Calculated properties

Formula; Space group; Theory; Result
lutetium gold telluride LuAuTe2; R-3m; GGA-PBEsol; "elastic constant C13 39.92 GPa; elastic constant C33 164.1 GPa; elastic constant C44 1.85 GPa; Poisson's ratio (Hill average) 0.415"
TiCuAl2 intermetallic; P4mm; r²SCAN; "elastic constant C13 107.2 GPa; elastic constant C33 139.5 GPa; elastic constant C44 109.0 GPa; Poisson's ratio (Hill average) 0.305; longitudinal speed of sound in a polycrystal 6.424 km/s; transverse speed of sound in a polycrystal 3.403 km/s"